Calculated properties

Q: What does PBE0 give for N substituting for O (3-fold site) in M-type GdTaO4 (C2/c) (1 in 16)?
A: The calculated gap between filled and empty levels is 3.130 eV, the net spin moment of the cell is 29 μB and the largest spin moment on one atom is 6.945 μB.

Q: What does DFT-LDA give for Se at the Mo position (Se_Mo) in hexagonal MoSi2 (substitution level 1/9)?
A: The calculated gap between filled and empty levels is 0.000 eV.

Q: What does DFT-LDA give for a neutral Pb-site vacancy (V_Pb) in orthorhombic PbSn3Se4 (Cmmm) (32-atom supercell)?
A: The calculated gap between filled and empty levels is 0.000 eV.

Task: estimate the HSE06 hybrid DFT result for Cu at the Co position (Cu_Co) in monoclinic Ac2CoSnO6 (C2/m) (substitution level 1/4) (remark: not the ground state).
Answer: calculated gap between filled and empty levels 2.788 eV, net spin moment of the cell 10 μB and largest spin moment on one atom 2.695 μB

Q: What does r2SCAN+D3(BJ) give for Sb at the S position (Sb_S) (site 7 of 8) in trigonal TiSn3S8 (P3m1) (substitution level 1/24) (remark: doubtful: the moment doesn't fit the electron count, so bands are partly filled on this k-mesh)?
A: The calculated gap between filled and empty levels is 0.000 eV.

Q: What does HSE06 hybrid DFT give for Ge substituting for Al in Sc2VAlO6 (R3) (1 in 4)?
A: The calculated gap between filled and empty levels is 1.706 eV, the net spin moment of the cell is 9 μB and the largest spin moment on one atom is 2.254 μB.

Task: estimate the DD-RSH-CAM result for Ni at the Nb position (Ni_Nb) in fergusonite YNbO4 (C2/c) (substitution level 1/4).
Answer: calculated gap between filled and empty levels 1.382 eV, net spin moment of the cell 1 μB and largest spin moment on one atom 1.131 μB

Q: What does DFT (PBEsol) give for Ni at the Fe position (Ni_Fe) (site 2 of 2) in monoclinic RbKFe2Se4 (C2) (substitution level 1/8)?
A: The calculated gap between filled and empty levels is 0.173 eV and the calculated widest gap near the Fermi level is 0.294 eV.

Task: estimate the DFT (PBEsol) result for Cu at the Cd position (Cu_Cd) in tetragonal NaCdSb (P4/nmm) (substitution level 1/8).
Answer: calculated gap between filled and empty levels 0.000 eV

Q: What does HSE06 hybrid DFT give for vanadium at the Zr position in monoclinic MgZrNb2O8 (P2) (substitution level 1/4)?
A: The calculated gap between filled and empty levels is 2.960 eV, the net spin moment of the cell is 1 μB and the largest spin moment on one atom is 0.846 μB.

Task: estimate the r2SCAN meta-GGA result for orthorhombic TiPtSi (Pnma).
Answer: calculated gap between filled and empty levels 0.000 eV

Task: estimate the DFT (PBEsol) result for Mg at the In position (Mg_In) in orthorhombic In2Ga2PAs3 (Cmm2) (substitution level 1/8).
Answer: calculated gap between filled and empty levels 0.000 eV

Task: estimate the ωB97X result for Hf substituting for Sc in Cs2ScCl5 (P4/mmm) (1 in 4).
Answer: calculated gap between filled and empty levels 5.224 eV, net spin moment of the cell 1 μB and largest spin moment on one atom 0.690 μB

Task: estimate the HSE06 hybrid DFT result for Re substituting for Sc in rock-salt ScN (Fm-3m) (1 in 16).
Answer: calculated gap between filled and empty levels 0.000 eV, net spin moment of the cell 2 μB and largest spin moment on one atom 1.736 μB

Q: What does HSE06+D3(BJ) give for a neutral Zr-site vacancy (V_Zr) in monoclinic ZrBr2I2 (C2/c) (30-atom supercell)?
A: The calculated gap between filled and empty levels is 1.389 eV.

Q: What does PBE0 give for Ti at the W position (Ti_W) in 2H-WTe2 (25% Ti-doped) (remark: doubtful)?
A: The calculated gap between filled and empty levels is 0.000 eV.

Task: estimate the rVV10 result for a neutral S-on-Se antisite defect (S_Se) (site 1 of 7) in triclinic In4Ga4SSe7 (P1) (32-atom supercell) (remark: doubtful: it relaxed to a cell whose proportions differ from the given one's by over 8%).
Answer: calculated gap between filled and empty levels 0.039 eV

Q: What does BLYP give for CdHg2Zn2Te5 (P1)?
A: The calculated gap between filled and empty levels is 0.000 eV.

Task: estimate the PBEsol0 result for As at the S position (As_S) (site 3 of 3) in hexagonal La3CuSiS7 (P63) (substitution level 1/28).
Answer: calculated gap between filled and empty levels 1.737 eV, net spin moment of the cell 1 μB and largest spin moment on one atom 0.331 μB

Q: What does r2SCAN meta-GGA give for a neutral Ac-site vacancy (V_Ac) in triclinic Ac2MnO2Se2 (P-1) (28-atom supercell)?
A: The calculated gap between filled and empty levels is 0.503 eV.

Task: estimate the DFT (PBEsol) result for In substituting for Cd (site 1 of 4) in Cd4Hg4S5Te3 (Pm) (1 in 8).
Answer: calculated gap between filled and empty levels 0.000 eV

Q: What does evGW@r2SCAN give for Pb at the Bi position (Pb_Bi) (8-fold site) in tetragonal Bi3O4Br (P4/mmm) (substitution level 1/12)?
A: The calculated gap between filled and empty levels is 1.315 eV.

Task: estimate the DFT (PBEsol) result for Ti substituting for Y in perovskite YGaO3 (Pnma) (1 in 8).
Answer: calculated gap between filled and empty levels 0.241 eV

Q: What does DFT (PBEsol) give for a neutral Sb-on-In antisite (next to 4 Sb) in In3Al4As4Sb3 (P1) (42-atom cell) (remark: doubtful)?
A: The calculated gap between filled and empty levels is 0.000 eV.